According to RPBE on rescaled PBEsol geometries, an unsupported (110) film with a thickness of 0.49 nm, made of cubic Ni (space group Fm-3m) (4 atomic layers) (remark: this method missed its lab check on elements' work functions) has a work function Φ of 4.23 eV.